Computed values

AM05 predicts that the (100) surface of HfTiO4 in P21 (9.7 Å film) (remark: doubtful: it includes the strain energy of another functional's geometry) has a surface energy per unit area of 1.3 J/m2. PBE predicts that the (0001) surface plane of Mg3Au in #194 (8.6 Å thick) has a surface energy per unit area of 0.8 J/m2. SevenNet-l3i5 (machine-learned potential) gives the (010) surface of Co2Ag2Al3 in Cm (4.3 Å film) a surface energy per unit area of 1.6 J/m2. PET-OMat-S (machine-learned potential) gives the (11-20) surface plane of CoPd in #187 (4.0 Å thick) a surface energy per unit area of 1.8 J/m2.